First-principles data

Task: estimate the PBE+U result for Gd$_3$Pt$_6$NiC$_2$ [No. 194].
Answer: maximum spin magnetic moment on a single atom 6.990 μ_B

Q: What does DFT (PBEsol) give for Li$_2$MnO$_2$ [No. 164] (under uniaxial strain of +1% in the [0001] direction)?
A: The maximum spin magnetic moment on a single atom is 4.419 μ_B, the E(ε) − E(0) is 0.294 meV per atom and the uniaxial stress σ (positive in tension) is 1.401 GPa.

Q: What does vdW-DF-C09 give for HfVTi$_2$O$_8$ [No. 65]?
A: The maximum spin magnetic moment on a single atom is 0.828 μ_B.

Task: estimate the DFT (PBE) result for Sr5Ni17Ge8 [Amm2].
Answer: maximum spin magnetic moment on a single atom 0.000 μ_B